According to r2SCAN+rVV10, BaLaAuTe2S (#63) has a barycentre of the filled part of the S 3p band referenced to the valence band edge Ev of -3.13 eV.
According to DFT-r2SCAN, SmCoH6 (#166) (remark: 4f levels left out) has a distance to the convex hull of 0.0 meV per atom and a volumetric mass density of 5.80 g cm⁻³.
According to DFT-r2SCAN, La3Cu2In9 (#71) has an elastic stiffness C44 of 34.2 GPa, an elastic stiffness C55 of 40.2 GPa and an elastic stiffness C66 of 33.9 GPa.
According to r2SCAN shifted to the HSE06 gap, RbCr(SeO4)2 (#147) has a direct absorption onset at α = 1 μm⁻¹ of 5.19 eV, a theoretical E_onset − Eg of 0.33 eV, a direct absorption onset at α = 10 μm⁻¹ of 6.35 eV, a direct-transition absorption coefficient α(589 nm) of 0.00 per μm and an ideal solar cell efficiency η (thickness L = 0.5 μm, direct absorption) of 0.0 %.